trigonal Rb₂KTa₂NbO₉ (space group P3m1) by PBEsol => volume per atom 13.0 Å^3/atom
tetragonal Sc₂NiIn (space group P4/mmm) by r2SCAN => volume per atom 19.0 Å^3/atom